Compound  Symmetry  Functional  Result
Nb2TaAu2  I4/mmm, no. 139  PET-MAD-S 1.6 (machine-learned potential)  formation enthalpy -0.18 eV/atom
NbPt3  Pm-3m, no. 221  r2SCAN  N(E) within ~0.2 eV of E_F 1.291 states/eV per atom; mean Fermi speed 2.614 10⁵ m/s; arithmetic mean of the Voigt and Reuss shear moduli 76.46 GPa; Young's modulus (Voigt–Reuss–Hill average) 209.5 GPa; C11 361.7 GPa; C12 222.5 GPa